monoclinic thallium lead cerium selenide Tl$_2$PbCeSe$_4$ (#10) was studied in r2SCAN+rVV10 shifted to the HSE06 gap, where its calculated excess of the optical onset over the energy gap equals 0.43 eV, its absorption threshold for vertical transitions at α = 10 μm⁻¹ equals 1.80 eV, its direct-transition absorption coefficient α(589 nm) equals 8.0 per μm and its maximum theoretical PV efficiency for a 0.5-micrometer-thick absorber (direct absorption only) equals 15.9 %.

Within r2SCAN shifted to the HSE06 gap, orthorhombic silver niobium oxide AgNbO$_3$ (#63) is found to have a calculated excess of the optical onset over the energy gap of 0.05 eV, an absorption threshold for vertical transitions at α = 10 μm⁻¹ of 2.81 eV, a direct-transition absorption coefficient α(589 nm) of 0.00 per μm and a maximum theoretical PV efficiency for a 0.5-micrometer-thick absorber (direct absorption only) of 12.7 %.

tetragonal barium copper selenide BaCu$_2$Se$_2$ (#139) was studied in r2SCAN shifted to the HSE06 gap, where its calculated excess of the optical onset over the energy gap equals 0.01 eV, its absorption threshold for vertical transitions at α = 10 μm⁻¹ equals 2.30 eV, its direct-transition absorption coefficient α(589 nm) equals 5.1 per μm and its maximum theoretical PV efficiency for a 0.5-micrometer-thick absorber (direct absorption only) equals 32.4 %.

Within r2SCAN+rVV10 shifted to the HSE06 gap, Rb2Cd2BiAs (P4mm) is found to have a calculated excess of the optical onset over the energy gap of 0.07 eV, an absorption threshold for vertical transitions at α = 10 μm⁻¹ of 1.92 eV, a direct-transition absorption coefficient α(589 nm) of 18 per μm and a maximum theoretical PV efficiency for a 0.5-micrometer-thick absorber (direct absorption only) of 8.5 %.

Within r2SCAN shifted to the HSE06 gap, BiAmO3 (C2/m) is found to have a calculated excess of the optical onset over the energy gap of 0.01 eV, an absorption threshold for vertical transitions at α = 10 μm⁻¹ of 2.54 eV, a direct-transition absorption coefficient α(589 nm) of 1.8 per μm and a maximum theoretical PV efficiency for a 0.5-micrometer-thick absorber (direct absorption only) of 20.0 %.

hexagonal GeSb2Te4 (R-3m) was studied in r2SCAN+rVV10 shifted to the HSE06 gap, where its calculated excess of the optical onset over the energy gap equals 0.13 eV, its absorption threshold for vertical transitions at α = 10 μm⁻¹ equals 1.08 eV, its direct-transition absorption coefficient α(589 nm) equals 130 per μm and its maximum theoretical PV efficiency for a 0.5-micrometer-thick absorber (direct absorption only) equals 14.6 %.

Within r2SCAN shifted to the HSE06 gap, rhombohedral calcium bismuth scandium oxide CaBiSc$_2$O$_6$ (#146) is found to have a calculated excess of the optical onset over the energy gap of 0.07 eV, an absorption threshold for vertical transitions at α = 10 μm⁻¹ of 1.37 eV, a direct-transition absorption coefficient α(589 nm) of 0.00 per μm and a maximum theoretical PV efficiency for a 0.5-micrometer-thick absorber (direct absorption only) of 11.5 %.

Within r2SCAN shifted to the HSE06 gap + spin-orbit coupling, beta-KBiS$_2$ is found to have a calculated excess of the optical onset over the energy gap of 0.37 eV, an absorption threshold for vertical transitions at α = 10 μm⁻¹ of 2.25 eV, a direct-transition absorption coefficient α(589 nm) of 3.7 per μm and a maximum theoretical PV efficiency for a 0.5-micrometer-thick absorber (direct absorption only) of 18.8 %.

monoclinic thulium sulfide Tm$_2$S$_3$ (#11) was studied in r2SCAN shifted to the HSE06 gap (remark: 4f levels left out), where its calculated excess of the optical onset over the energy gap equals 0.62 eV, its absorption threshold for vertical transitions at α = 10 μm⁻¹ equals 3.77 eV, its direct-transition absorption coefficient α(589 nm) equals 0.019 per μm and its maximum theoretical PV efficiency for a 0.5-micrometer-thick absorber (direct absorption only) equals 8.5 %.

orthorhombic RuI$_3$Cl (#63) was studied in r2SCAN+rVV10 shifted to the HSE06 gap, where its calculated excess of the optical onset over the energy gap equals 0.31 eV, its absorption threshold for vertical transitions at α = 10 μm⁻¹ equals 1.32 eV, its direct-transition absorption coefficient α(589 nm) equals 27 per μm and its maximum theoretical PV efficiency for a 0.5-micrometer-thick absorber (direct absorption only) equals 20.0 %.

Within r2SCAN+rVV10 shifted to the HSE06 gap, RbKAgAs (P21/m) is found to have a calculated excess of the optical onset over the energy gap of 0.33 eV, an absorption threshold for vertical transitions at α = 10 μm⁻¹ of 2.34 eV, a direct-transition absorption coefficient α(589 nm) of 0.45 per μm and a maximum theoretical PV efficiency for a 0.5-micrometer-thick absorber (direct absorption only) of 18.3 %.

Within r2SCAN+U shifted to the HSE06 gap, monoclinic Ge$_2$MoO$_6$ (#15) is found to have a calculated excess of the optical onset over the energy gap of 0.28 eV, an absorption threshold for vertical transitions at α = 10 μm⁻¹ of 4.14 eV, a direct-transition absorption coefficient α(589 nm) of 1.5 per μm and a maximum theoretical PV efficiency for a 0.5-micrometer-thick absorber (direct absorption only) of 16.9 %.